Computed values

According to DFT (PBE), the (110) facet of β-AlLi (Fd-3m) (6.7 Å film) (remark: doubtful) has a N(E) within ~0.2 eV of EF of 0.258 states/eV per atom.
According to DFT (PBE), a (110) film of TiCo (about 8 Å thick, with Pt for the outermost Ti) has a N(E) within ~0.2 eV of EF of 1.138 states/eV per atom, a spin polarization near the Fermi level of -52.24 % and a largest local magnetic moment (spin contribution) of 1.609 Bohr magnetons.
At the PBE+D3(BJ) level, PbSnGe2 (P3m1) shows a N(E) within ~0.2 eV of EF of 0.111 states/eV per atom.
According to DFT (r2SCAN), the (111) facet of Li3As (Pm-3m) (9.1 Å film) has a N(E) within ~0.2 eV of EF of 0.349 states/eV per atom.